Calculated properties

Within OFR2, Sr2Pt3AgSb4 (space group C222) is found to have a density of states within about 0.4 eV of the Fermi level of 0.376 states/eV per atom.
Within r2SCAN+SOC, Ta3W2N5 (tantalum tungsten nitride) (space group Amm2) is found to have a density of states within about 0.4 eV of the Fermi level of 0.328 states/eV per atom.
Within rMS-RPBEl, the point defect H(i)^{0} in Pd2P (palladium phosphide) (space group P31m) (simulation box of 27 atoms) is found to have a density of states within about 0.4 eV of the Fermi level of 0.452 states/eV per atom.
Within mBEEF, the Hf-Fe-Sn compound Hf2Fe3Sn (space group P63/mmc) is found to have a density of states within about 0.4 eV of the Fermi level of 0.552 states/eV per atom, a spin polarisation near the Fermi level of -9.91 % and a largest spin moment on one atom of 2.187 μB.
Within SOGGA11, copper(II) aluminate (CuAl2O4) (space group I41/amd) is found to have a density of states within about 0.4 eV of the Fermi level of 0.500 states/eV per atom, a spin polarisation near the Fermi level of -71.77 % and a largest spin moment on one atom of 0.678 μB.
austenite (elemental iron) was studied in LDA, where its density of states within about 0.4 eV of the Fermi level equals 1.791 states/eV per atom, its spin polarisation near the Fermi level equals -17.23 % and its largest spin moment on one atom equals 2.418 μB. Experimentally, it has an ordered moment of 0.7 μB (fcc, for Fe, metastable fcc phase).
Within WC, the point defect V(Sr)^{0} in SrNi3Si2 (strontium nickel silicide) (space group P63/mmc) (simulation box of 36 atoms) is found to have a density of states within about 0.4 eV of the Fermi level of 0.521 states/eV per atom.
Within GGA-PBEsol, SrLaPd2As2 (strontium lanthanum palladium arsenide) (space group P-3m1) (remark: doubtful) is found to have a density of states within about 0.4 eV of the Fermi level of 0.351 states/eV per atom.
rock-salt HfN (space group Fm-3m) was studied in GGA-PBEsol, where its density of states within about 0.4 eV of the Fermi level equals 0.298 states/eV per atom.
A neutral Pd vacancy (next to 4 Cu, 6 Pd and 4 Zn) in Pd3CuZn2 (space group P4/mmm) (24-atom cell) was studied in r2SCAN-L, where its density of states within about 0.4 eV of the Fermi level equals 0.299 states/eV per atom.
the Sr-Au-Ga compound SrAu3Ga (space group P4/nmm) was studied in LDA, where its density of states within about 0.4 eV of the Fermi level equals 0.338 states/eV per atom.
The point defect V(Ru)^{0} (4-fold site) in ZrRu6P4 (zirconium ruthenium phosphide) (space group P-6m2) (simulation box of 33 atoms) was studied in SOGGA, where its density of states within about 0.4 eV of the Fermi level equals 0.466 states/eV per atom.
Within vdW-DF2, CaNbGe (calcium niobium germanide) (space group I4/mmm) is found to have a density of states within about 0.4 eV of the Fermi level of 0.619 states/eV per atom.
Pt substituting for Co in Y3Fe7Co2 (space group C2/m) (1 in 6) was studied in GGA-PBEsol, where its density of states within about 0.4 eV of the Fermi level equals 1.077 states/eV per atom, its spin polarisation near the Fermi level equals -25.66 %, its net spin moment of the cell equals 43.31 μB and its largest spin moment on one atom equals 2.003 μB.
Ti3Nb2Al2C3 (titanium niobium aluminum carbide) (space group R-3m) was studied in GGA-PBEsol, where its density of states within about 0.4 eV of the Fermi level equals 0.354 states/eV per atom.
Within r2SCAN+SOC, Ti7MoCN3 (space group Cm) is found to have a density of states within about 0.4 eV of the Fermi level of 0.460 states/eV per atom.